r²SCAN gives the germanium-magnesium pair (Ge_Al–Mg_Al) in alpha-Al2O3 (R-3c) (charge 0, atom: Mg with 6 O at 1.93 to 2.13 Å, part of the defect) a net Bader charge on Mg in the ground state of 1.67 e.
r²SCAN gives an extra Mg atom in amorphous SrTiO3 (charge +2, mean over cells) (remark: a learned potential made the glass) a Bader atomic charge of Mg at the TS of the hop of 1.74 e, a saddle-point net spin moment for migration of 0.0 μB, a distance between Mg and the closest neighboring atom in the activated state of migration of 1.90 Å and a distortion energy of the amorphous matrix at the saddle point for migration of 3.83 eV.
r2SCAN (VASP) predicts that Mg on Ag's site at the coherent twin boundary on (111) in Ag (Fm-3m) has a Bader charge of Mg at the site nearest the fault plane of 1.5 e, a minimum Mg–Ag separation for the site nearest the fault plane of 2.901 Å, a distance of the Mg atom from its nominal position when occupying the site nearest the fault plane of 0.00 Å, a Bader charge on Mg in the bulk-like region far from the fault of 1.5 e, a distance from Mg to its nearest Ag neighbor in the bulk-like region far from the fault of 2.903 Å and a Mg off-site displacement (far from the fault plane) of 0.00 Å.
r²SCAN predicts that Mg interstitial in a-Si4O5N2 (q = 0 e, averaged over the simulation cells) (remark: a learned potential made the glass) has a Mg Bader charge, initial configuration of migration of 1.75 e, a M_tot (initial state of migration) of 0.0 μB, a first-neighbor distance of Mg at the starting point of the migration path of 1.99 Å and a lattice strain energy of the amorphous network before the migration jump of 5.72 eV.